Computed values

Crystal  Case  Theory  Remark  Ionisation energy (mean of both faces) [eV]  Electron affinity (mean of both faces) [eV]  Computed band gap (counting any surface states) [eV]
free-standing ZrO2 slab (parent phase: monoclinic P21/c, orientation: (111), cation layers: 2)  4 O replaced by 2 F apiece on each surface per 49 Å² cell  HSE06 on r2SCAN+rVV10 geometries  not checked against measurements; the k-mesh can miss a band edge  11.09  4.95  6.1
a free-standing (110) film of 8 cation layers cut from tetragonal (P42/nmc) Hf0.5Zr0.5O2  indexed on a 3.6 × 3.6 × 5.2 Å cell, Hf and Zr in alternate planes, with 2 H2O taken up on each face per 26 Å² cell  r2SCAN+rVV10  not checked against measurements; it may have no barrier to the lower form; sensitive to the arrangement of H; only metastable; the k-mesh can miss a band edge  5.94  1.12  4.8
free-standing (001) slab of tetragonal (P42/nmc) HfO2 with 6 cation layers  planes indexed using lattice constants 3.6, 3.6, 5.2 Å, after adsorption of 1 H2O on each face of the 25 Å² cell  one-shot HSE06 on r2SCAN+rVV10 orbitals and geometries  not checked against measurements; the film left that phase as it relaxed, and what it became depends on the search; sensitive to the arrangement of H; the k-mesh can miss a band edge  7.87  1.71  6.2